Task: estimate the the RPA on formation and cohesion (on r²SCAN's orbitals) result for Cu9 Ge1 in C2, no. 5.
Answer: energy of formation from the elements within the RPA -0.02 eV per atom and cohesive energy in the random-phase approximation 3.33 eV per atom

Task: estimate the the RPA on formation and cohesion (on r²SCAN's orbitals) result for Zr2(CN2)N2 in P63/mmc (remark: from hcp Zr).
Answer: energy of formation from the elements within the RPA -1.10 eV per atom

Q: What does the RPA on formation and cohesion (on r²SCAN's orbitals) give for half-Heusler HfIrAs (remark: from grey As)?
A: The energy of formation from the elements within the RPA is -0.91 eV per atom.

Q: What does the RPA on formation and cohesion (on r²SCAN's orbitals) give for BaAgSb in P-6m2?
A: The energy of formation from the elements within the RPA is -0.88 eV per atom and the cohesive energy in the random-phase approximation is 3.30 eV per atom.

Task: estimate the the RPA on formation and cohesion (on r²SCAN's orbitals) result for hexagonal Sc$_3$In in P6$_3$/mmc, no. 194 (remark: from fcc In).
Answer: energy of formation from the elements within the RPA -0.27 eV per atom

Task: estimate the the RPA on formation and cohesion (on r²SCAN's orbitals) result for Be1 O4 Se1 in I$\bar{4}$, no. 82.
Answer: energy of formation from the elements within the RPA -1.50 eV per atom and cohesive energy in the random-phase approximation 4.07 eV per atom
As measured, Be1 O4 Se1 (phase not stated) has a formation enthalpy of -890.36 kJ/mol (298.15 K).

Task: estimate the the RPA on formation and cohesion (on r²SCAN's orbitals) result for As1 B3 P2 in Imm2, no. 44.
Answer: energy of formation from the elements within the RPA -0.39 eV per atom and cohesive energy in the random-phase approximation 4.77 eV per atom

Q: What does the RPA on formation and cohesion (on r²SCAN's orbitals) give for B2 Be2 O5 in P2$_1$, no. 4?
A: The energy of formation from the elements within the RPA is -2.80 eV per atom and the cohesive energy in the random-phase approximation is 6.12 eV per atom.

Q: What does the RPA on formation and cohesion (on r²SCAN's orbitals) give for BAsO4 in Cc?
A: The energy of formation from the elements within the RPA is -1.90 eV per atom and the cohesive energy in the random-phase approximation is 4.94 eV per atom.

Task: estimate the the RPA on formation and cohesion (on r²SCAN's orbitals) result for B2 Be3 C1 in Pnma, no. 62.
Answer: energy of formation from the elements within the RPA -0.10 eV per atom and cohesive energy in the random-phase approximation 4.75 eV per atom

Task: estimate the the RPA on formation and cohesion (on r²SCAN's orbitals) result for As8 Ca5 in C2/m, no. 12 (remark: from grey As).
Answer: energy of formation from the elements within the RPA -0.92 eV per atom

Q: What does the RPA on formation and cohesion (on r²SCAN's orbitals) give for Al2 B2 Ba1 O7 in R32, no. 155?
A: The energy of formation from the elements within the RPA is -3.11 eV per atom and the cohesive energy in the random-phase approximation is 6.16 eV per atom.

Task: estimate the the RPA on formation and cohesion (on r²SCAN's orbitals) result for B6 S1 in Pmna, no. 53.
Answer: energy of formation from the elements within the RPA -0.32 eV per atom and cohesive energy in the random-phase approximation 5.51 eV per atom

Q: What does the RPA on formation and cohesion (on r²SCAN's orbitals) give for Fr2 Hg1 O2 in I4/mmm, no. 139?
A: The energy of formation from the elements within the RPA is -1.12 eV per atom.

Q: What does the RPA on formation and cohesion (on r²SCAN's orbitals) give for Al5B3C6 in Cm?
A: The energy of formation from the elements within the RPA is -0.10 eV per atom and the cohesive energy in the random-phase approximation is 5.49 eV per atom.

Q: What does the RPA on formation and cohesion (on r²SCAN's orbitals) give for Cu1 S2 in Pnma, no. 62?
A: The energy of formation from the elements within the RPA is -0.12 eV per atom and the cohesive energy in the random-phase approximation is 3.03 eV per atom.

Task: estimate the the RPA on formation and cohesion (on r²SCAN's orbitals) result for H6 La1 Y2 in I4/mmm, no. 139.
Answer: energy of formation from the elements within the RPA -0.73 eV per atom

Task: estimate the the RPA on formation and cohesion (on r²SCAN's orbitals) result for Pd5TlGe in P4/mmm.
Answer: energy of formation from the elements within the RPA -0.39 eV per atom and cohesive energy in the random-phase approximation 3.81 eV per atom

Q: What does the RPA on formation and cohesion (on r²SCAN's orbitals) give for B$_2$O$_3$-II?
A: The energy of formation from the elements within the RPA is -2.58 eV per atom and the cohesive energy in the random-phase approximation is 6.29 eV per atom.
When B2O3 (hexagonal, P3121) is measured, the formation enthalpy is -1273.5 kJ/mol (298 K). When B2O3 (phase not stated) is measured, the cohesive energy is 3145.7 kJ/mol (298 K, standard enthalpy of atomisation).

Task: estimate the the RPA on formation and cohesion (on r²SCAN's orbitals) result for wulfenite (PbMoO$_4$) in I4$_1$/a, no. 88.
Answer: energy of formation from the elements within the RPA -1.84 eV per atom and cohesive energy in the random-phase approximation 5.04 eV per atom
When it is measured, the formation enthalpy is -1051.9 kJ/mol (wulfenite, 298.15 K).

Q: What does the RPA on formation and cohesion (on r²SCAN's orbitals) give for BaAl2Sb2O7 in R32?
A: The energy of formation from the elements within the RPA is -2.59 eV per atom and the cohesive energy in the random-phase approximation is 5.16 eV per atom.

Task: estimate the the RPA on formation and cohesion (on r²SCAN's orbitals) result for ordered AlAs$_{0.5}$P$_{0.5}$ in P$\bar{4}$m2, no. 115 (remark: from grey As).
Answer: energy of formation from the elements within the RPA -0.73 eV per atom

Task: estimate the the RPA on formation and cohesion (on r²SCAN's orbitals) result for CaAs2O6 in P-31m (remark: from grey As).
Answer: energy of formation from the elements within the RPA -2.06 eV per atom

Q: What does the RPA on formation and cohesion (on r²SCAN's orbitals) give for alpha-B$_6$O?
A: The energy of formation from the elements within the RPA is -0.75 eV per atom and the cohesive energy in the random-phase approximation is 5.90 eV per atom.

Task: estimate the the RPA on formation and cohesion (on r²SCAN's orbitals) result for kotulskite (PdTe) in P6$_3$/mmc, no. 194.
Answer: energy of formation from the elements within the RPA -0.34 eV per atom and cohesive energy in the random-phase approximation 3.24 eV per atom
As measured, PdTe (P63/mmc) has a formation enthalpy of -39 kJ/mol (298 K) and a cohesive energy of 626 kJ/mol (heats of formation).

Q: What does the RPA on formation and cohesion (on r²SCAN's orbitals) give for Ni1 Sn1 Ta1 in F$\bar{4}$3m, no. 216 (remark: from white Sn)?
A: The energy of formation from the elements within the RPA is -0.14 eV per atom.

Q: What does the RPA on formation and cohesion (on r²SCAN's orbitals) give for As2 Sr1 Zr1 in R$\bar{3}$m, no. 166 (remark: from hcp Zr and grey As)?
A: The energy of formation from the elements within the RPA is -1.27 eV per atom.

Task: estimate the the RPA on formation and cohesion (on r²SCAN's orbitals) result for Ca4 P2 Te1 in I$\bar{4}$2d, no. 122.
Answer: energy of formation from the elements within the RPA -1.42 eV per atom and cohesive energy in the random-phase approximation 3.58 eV per atom

Q: What does the RPA on formation and cohesion (on r²SCAN's orbitals) give for MnSc2N3 in C2/m (remark: from α-Mn)?
A: The energy of formation from the elements within the RPA is -1.50 eV per atom.

Q: What does the RPA on formation and cohesion (on r²SCAN's orbitals) give for Ti5Si3C in P63/mcm (remark: from hcp Ti)?
A: The energy of formation from the elements within the RPA is -0.80 eV per atom.

Q: What does the RPA on formation and cohesion (on r²SCAN's orbitals) give for ScNiC2 in Amm2?
A: The energy of formation from the elements within the RPA is -0.34 eV per atom and the cohesive energy in the random-phase approximation is 5.94 eV per atom.

Task: estimate the the RPA on formation and cohesion (on r²SCAN's orbitals) result for YSc3O6 in R3.
Answer: energy of formation from the elements within the RPA -3.84 eV per atom and cohesive energy in the random-phase approximation 6.92 eV per atom